Simulation summary

| compound | space group | system | method | ionization energy [eV] |
|---|---|---|---|---|
| YNbN2S | P-6m2 | (11-20) surface, 5.5 Å film | DFT (PBE) | 5.42 |